First-principles data

Within r²SCAN+rVV10, Ho6MnTe2 (P-62m) is found to have a n(Te 5p) per atom summed over filled states of 4.4 and a normalized first moment of the occupied Te 5p projected density of states about EF of -4.57 eV. Within r²SCAN + spin-orbit coupling, C3H6N2O2S (P21/c) is found to have a SOC-induced valence-band spin splitting of 0.00 meV, a valence-band spin-splitting strength αv of 0.00 eV Å, a CB spin splitting of 0.00 meV and a spin-splitting coefficient α for conduction electrons of 0.00 eV Å.